DFT results

Formula; Space group; Theory; Average volume per atom [A^3/atom]
Si5C3; R3m; PBE+D3(BJ); 11